Computed values

When *RuCl2(CO)3 + *H → *RuCl(CO)3 + *HCl on Ru(0001) is calculated with RPBE//rev-vdW-DF2 (remark: this method puts whole depositions too far uphill), the reaction energy (each species adsorbed separately) is 1.14 eV.

When an In atom (bonded to 6 O; 3.79 Å from the defect) at an O vacancy (charge 0; the missing O was bonded to 2 Ga and 1 Zn; nearest metals Zn at 1.4 Å, Ga at 1.6 Å, Ga at 2.6 Å, Ga at 3.2 Å and Zn at 3.5 Å) in a-InGaZnO$_{4}$ cooled at a rate of 3 × 10¹² K/s is calculated with LAK on r²SCAN geometries (remark: such values missed their lab check, which had only other elements; a learned potential made the glass), the quadrupole coupling C_Q of ¹¹⁵In is 167 MHz.

When the reaction Hf(NMe2)4 → Hf(NMe2)3* + NMe2* (Hf(NMe2)4 = tetrakis(dimethylamido)hafnium) at a full inhibitor layer of butanethiol (bound by BuSH → C4H9S* + ½ H2; 5.9 per nm²) on bare (110) face of molybdenum (1.54 nm² cell, gas at 10 Pa) is calculated with transition-state theory on rev-vdW-DF2//r²SCAN+rVV10 (remark: not checked against measurements; a surface atom is drawn up, over an unknown barrier; from a constrained structure, not a true saddle; the final products' energy is unknown; with estimated vibrations), the log10 of the net rate per site in s⁻¹, ignoring competing reactions (150 °C) is -89.9, the log10 of the net rate per site in s⁻¹, ignoring competing reactions (250 °C) is -73.9 and the log10 of the net rate per site in s⁻¹, ignoring competing reactions (350 °C) is -63.1.

We ran binary-encounter-Bethe (BEB) theory on Hartree-Fock orbitals with an ωB97M-V threshold on gaseous GeF3 (name: trifluorogermyl radical) (remark: not checked against measurements) and found that its total electron-impact ionization cross section at 12 eV is 0.0209 Å², its total electron-impact ionization cross section at 15 eV is 0.150 Å², its total electron-impact ionization cross section at 20 eV is 0.573 Å², its total electron-impact ionization cross section at 30 eV is 2.22 Å², its total electron-impact ionization cross section at 50 eV is 4.05 Å² and its total electron-impact ionization cross section at 70 eV is 4.85 Å².

We ran HSE06 on r²SCAN geometries on an H atom (of a hydroxyl; nearest O at 0.972 and 2.05 Å; its O has In at 2.18 Å (which has 6 O), In at 2.30 Å (6 O), In at 2.42 Å (5 O)) at interstitial H (charge -1; as a hydroxyl; nearest metals In at 2.7 Å, In at 2.8 Å, In at 2.9 Å, In at 3.0 Å and Zn at 3.1 Å) in amorphous 3:1:1 indium-gallium-zinc oxide (remark: such values missed their lab check, which had only other elements; a learned potential made the glass; metals trap two of the electrons, and in HSE06 such forms are almost never as stable as charge +1; includes a lasting rearrangement of the glass) and found that its quadrupole coupling C_Q of ²H is 0.276 MHz and its field-gradient asymmetry η is 0.03.

We ran scalar-relativistic r²SCAN on an isolated pair of neutral Ti and W atoms (lowest electronic state found) and found that its highest occupied orbital energy (0.3 Å apart) is -4.28 eV, its highest occupied orbital energy (0.35 Å apart) is -4.89 eV, its highest occupied orbital energy (0.4 Å apart) is -4.88 eV, its highest occupied orbital energy (0.45 Å apart) is -4.76 eV, its highest occupied orbital energy (0.5 Å apart) is -4.47 eV and its highest occupied orbital energy (0.6 Å apart) is -4.21 eV.

We ran r²SCAN+rVV10 on polar orthorhombic (Pca21) Hf$_{0.5}$Zr$_{0.5}$O$_{2}$ with Lu on 6.25% of the cation sites and Ta on 6.25% of the cation sites (stress-free, one quasi-random Hf14Zr14Lu2Ta2O64 cell) (remark: not checked against measurements) and found that its mean optical permittivity is 4.91.

When gaseous RuH2Cl⁻ (triplet, anion of: chlorodihydridoruthenium) is calculated with ωB97X-D3(BJ), the Hirshfeld charge on the Ru atom is -0.12 e, the Hirshfeld charge on each H atom is -0.18 e, the Hirshfeld charge on the Cl atom is -0.51 e, the Hirshfeld spin population on the Ru atom is 1.94, the Hirshfeld spin population on each H atom is 0.00 and the Hirshfeld spin population on the Cl atom is 0.06.

When the gas-phase reaction Co(acac)(C2H4)2 + H2 → CoH(C2H4)2 + Hacac (acac: acetylacetonato) is calculated with transition-state theory on ωB97M(2)//PBE0-D3(BJ) (remark: not checked against measurements; the saddle lies below the separated products; a ground state's spin is unsure; oxidative addition wasn't searched), the log10 of the rate per molecule in s⁻¹ under 100 Pa of the co-reactant (200 °C) is -8.4, the log10 of the rate per molecule in s⁻¹ under 100 Pa of the co-reactant (300 °C) is -6.2 and the log10 of the rate per molecule in s⁻¹ under 100 Pa of the co-reactant (400 °C) is -4.7.

When a metal with a share of the trapped electrons at an O vacancy holding one H (charge -1; with two electrons trapped on metals) in a-In-Zn-O (cation ratio In:Zn = 1:1) is calculated with LAK on r²SCAN geometries (remark: such values missed their lab check, which had only other elements; a learned potential made the glass; most sites may ionize in a larger cell; some sites aren't minima in HSE06; most sites are probably less stable than at charge +1), the size of the quadrupole coupling C_Q of ¹¹⁵In (mean over 8 sites where that is In) is 271 MHz, the size of the quadrupole coupling C_Q of ¹¹⁵In (lowest of 8 sites where that is In) is 56 MHz, the size of the quadrupole coupling C_Q of ¹¹⁵In (highest of 8 sites where that is In) is 533 MHz and the scatter (1σ) of the size of the quadrupole coupling C_Q of ¹¹⁵In (over 8 sites where that is In) is 145 MHz.

We ran harmonic transition-state theory on r²SCAN+rVV10//rev-vdW-DF2 on Al–ligand bond scission in adsorbed Al(N(CH$_{3}$)$_{2}$)3Cl yielding surface-bound Al(N(CH$_{3}$)$_{2}$)2Cl and N(CH$_{3}$)$_{2}$ fragments on Al/Co-terminated CoAl(110) (remark: the same calculation in rev-vdW-DF2 missed its lab check on barriers; the program warned about an electronic state; the slab's lower magnetic state isn't used) and found that its log10 of the forward rate constant in s⁻¹ (200 °C) is 9.6, its log10 of the forward rate constant in s⁻¹ (300 °C) is 10.1, its log10 of the forward rate constant in s⁻¹ (400 °C) is 10.4 and its log10 of the backward rate constant in s⁻¹ (300 °C, per site at unit coverages) is 4.4.

When As on Zr's site in ZrSiO4 in I41/amd is calculated with HSE06 (remark: the host's gap may be too narrow; this method missed its lab check), the transition level above valence band (+1/-1) is 1.84 eV and the transition level below conduction band (+1/-1) is 4.60 eV.

When the gas-phase dissociative ionization e⁻ + Si(nBu)F2 → SiF2⁺ + nBu + 2 e⁻ is calculated with r²SCAN-D4//ωB97X-D3(BJ) (remark: not checked against measurements), the thermochemical threshold energy at 0 K is 12.22 eV.

When a C atom (in a molecule with no bond to the surface; bonded to 2 H, O and C; one of 4 alike) of intact adsorbed Si(OEt)4 on hydroxylated α-cristobalite SiO$_{2}$(101) (single silanols, 4.9 OH/nm²) (coverage 0.61 per nm²) is calculated with r²SCAN ΔSCF on r²SCAN+rVV10 geometries (remark: not checked against measurements), the core-level C 1s binding-energy shift (relative to C bonded to 2 H, O and C in gaseous Si(OEt)4) is 0.45 eV, the initial-state part of the C 1s shift (relative to C bonded to 2 H, O and C in gaseous Si(OEt)4) is 1.05 eV and the final-state (screening) part of the C 1s shift (relative to C bonded to 2 H, O and C in gaseous Si(OEt)4) is -0.60 eV.

We ran scalar-relativistic r²SCAN on an isolated pair of neutral Ge and Tc atoms (lowest electronic state found, spin-unrestricted) and found that its expectation value of S² (0.3 Å apart) is 0.75, its expectation value of S² (0.35 Å apart) is 3.75, its expectation value of S² (0.4 Å apart) is 3.75, its expectation value of S² (0.45 Å apart) is 3.76, its expectation value of S² (0.5 Å apart) is 0.75 and its expectation value of S² (0.6 Å apart) is 0.75.

When the reaction O-H* + Hf(MeCp)2Me(OMe) → O-Hf(MeCp)2(OMe)* + CH4 (Hf(MeCp)2Me(OMe) = methoxo(methyl)bis(methylcyclopentadienyl)hafnium) at a full inhibitor layer of bis(dimethylamino)dimethylsilane (bound by SiMe2(NMe2)2 + H* → SiC4H12N* + C2H7N; 1.7 per nm²), less one molecule per cell, on amorphous HfO2 with 6.7 OH per nm² (1.19 nm² cell) is calculated with ωB97M-V//r²SCAN+rVV10 (remark: not checked against measurements; a spectator ligand has slipped on or left its metal; one patch of a glass that a learned potential made), the transition-state energy (relative to the separated reactants) is 0.39 eV, the activation barrier (from the adsorbed state) is 1.94 eV, the shift of the transition-state energy by the inhibitor (inhibited less uninhibited surface, each at its best site) is 0.88 eV, the reaction energy (from the separated reactants to the adsorbed products) is -2.13 eV and the reaction energy (from the separated reactants to the separated products) is -1.87 eV.

When gaseous Bi(SiH3)2 (name: bis(silyl)bismuth) is calculated with ωB97M-V//ωB97X-D3(BJ) (remark: not checked against measurements), the vertical ionization energy is 7.68 eV, the adiabatic ionization energy is 7.45 eV, the vertical electron affinity is 1.76 eV, the adiabatic electron affinity is 1.91 eV and the anion vertical detachment energy is 2.05 eV.

When the aqueous reaction HF + SiH(SiH3)2(SiH2OH) → SiH2F(OH) + SiH2(SiH3)2 (undissociated molecules at 1 mol/L in pure water, no explicit solvent) is calculated with LC-ωPBE-D3(BJ)/SMD//B3LYP-D4 (remark: checked against only a few measurements; the continuum hydrates HF too weakly), the Gibbs energy of reaction at 25 °C is -127.0 kJ/mol.

We ran PBEsol on layered hexagonal (held flat) GaN with In on 33.3% of the cation sites (clamped to the wurtzite phase's (0001) plane at -3% biaxial strain, one quasi-random Ga32In16N48 cell) (remark: not checked against measurements) and found that its energy relative to the wurtzite film is 588.4 meV per formula unit.

When wurtzite AlN with 12.5% Li and 12.5% Ta on the cation sublattice (stress-free, one quasi-random Al36Li6Ta6N48 cell, single domain) is calculated with r²SCAN (remark: the same calculation in r2SCAN+rVV10 missed its lab check; the gap is narrow, which makes responses unsure), the piezoelectric constant d33 is 12.9 pm/V, the piezoelectric constant d31 is -4.6 pm/V, the piezoelectric constant d15 is -1.9 pm/V and the piezoelectric constant d33,f of a clamped film (along c) is 8.06 pm/V.

We ran HSE06 on r²SCAN geometries on tungsten diffusion by exchange with a vacancy in CTa$_{2}$ in P$\bar{3}$m1 (on Ta's site, paired with a vacancy of Ta) (remark: not checked against measurements; a hybrid on so coarse a k-mesh is unreliable in a metal; activation energies built on it missed their lab check) and found that its migration barrier (within the (001) plane) is 4.20 eV and its top of the highest hop in which the guest moves (above the lowest guest-vacancy pair) is 4.20 eV.

We ran LC-ωPBE-D3(BJ)/SMD//B3LYP-D4 on the aqueous cleavage of the Ti-N bond of Ti(OOH)(OH)2-NHTi(OH)3 (a cluster model of titanium nitride in peroxide) by HF with H3O⁺ (3 further explicit waters, etchant at 1 mol/L, its parts already together, a path on which the metal first binds the new group) (remark: this method missed its lab check; no saddle was found, so a constrained structure stands in for it; includes the metal's uptake of water; the metal may hold too few waters; forms with a further bridge, which can be much lower, were left out) and found that its Gibbs energy of the second transition state relative to the separated reactants (Ti-N breaks, 25 °C) is -23.3 kJ/mol.

We ran PBEsol on r²SCAN geometries on the model's 44 Hf atoms bonded to seven O in the monoclinic HfO2(010) in a stack of m-HfO$_{2}$(010) with TiN(001) top and bottom electrodes and 7.5 additional O atoms per nm² (remark: atoms' shifts narrowly missed their lab check; one small model of the interface; the shift's zero is unsure by a few tenths of an eV; the frozen core made Hf's shifts 21% too large in test molecules) and found that its mean initial-state Hf 4f binding-energy shift (relative to the mean line 3 to 5.5 Å from the metal in the monoclinic HfO2(010)) is 0.09 eV, its lowest initial-state Hf 4f binding-energy shift (relative to the mean line 3 to 5.5 Å from the metal in the monoclinic HfO2(010)) is -0.33 eV and its highest initial-state Hf 4f binding-energy shift (relative to the mean line 3 to 5.5 Å from the metal in the monoclinic HfO2(010)) is 0.21 eV.

We ran LDA on a rutile TiO$_{2}$ supercell (8 formula units) with 1 Ge substituting for Ti ((110) film clamped to the lattice of SnO2, space group P1, the ideal rutile cell's axes a ≤ b) (remark: the same calculation in PBEsol on the r2SCAN+rVV10 structure missed its lab check; for one orientation of the dopants) and found that its optical permittivity along a is 6.52, its optical permittivity along b is 6.54 and its optical permittivity along c is 7.12.